Calculated properties

Formula & Space group & Method & Formation energy per atom [eV/atom] \\
\hline
BeZrSi & Pnma & DFT (r2SCAN) & -0.7 \\